Crystal; Symmetry; System; Functional; Remark; Result
Co2IrRh; Cm, No. 8; -; PET-OMat-S (machine-learned potential); without LO-TO splitting; highest optical phonon frequency at Γ 235 cm⁻¹
Bi2Cl2Cu2NP; R3m, No. 160; at 1.5 gigapascals; rVV10; -; electronic density of states near the Fermi level (within about 0.2 eV) 0.654 states/eV per atom